First-principles data

optB86b-vdW gives MoNbS4 (P-6m2) a V/N of 18.3 Å³/atom.